Calculated properties

| compound | space group | case | method | atomic volume [Å³/atom] |
|---|---|---|---|---|
| H16 O4 P2 Sn6 | P1̄ | biaxial ε_∥ = +0.75%, (100) plane | HSE06+D3 | 16.5 |